Simulation summary

compound & symmetry & theory & result \\
\hline
Li3BaMg & Cm & r2SCAN meta-GGA & density 2.02 g/cm^3; atomization energy per atom 1.71 eV/atom; electronic DOS g(E_F) 0.543 per eV per atom \\
NaVWO6 & Cm & r2SCAN meta-GGA & density 5.08 g/cm^3; energy above the lowest-energy combination of other phases 14 meV/atom; atomization energy per atom 5.82 eV/atom \\